The (110) facet of LiCN (Pnma) (10.1 Å film) was studied in LAK (remark: doubtful: it includes the strain energy of another functional's geometry), where its surface energy equals 0.28 J/m^2. Within rVV10, Cl substituting for Se (site 4 of 4) in TaW3S4Se4 (Cm) (1 in 8) is found to have an electronic DOS in a window of about ±0.4 eV centered on the Fermi energy of 0.198 states/eV per atom. Within r2SCAN, the (100) facet of Ag-Cu compound AgCu<sub>9</sub> (Cmmm) (5.5 Å film) (remark: doubtful: the k-mesh, or the interpolation on it, may be too coarse) is found to have an E<sub>vac</sub> − E<sub>F</sub> of 4.53 eV. Within TASK, the (100) facet of Cd<sub>4</sub>HgSeTe<sub>4</sub> (Imm2) (9.1 Å film) is found to have a valence band maximum below the vacuum level of 5.56 eV.